First-principles data

At the r²SCAN level, orthorhombic MnCoPdNi (Pmmm) (remark: doubtful) shows a mean magnitude of the group velocity on the Fermi surface of 4.618 10⁵ m/s.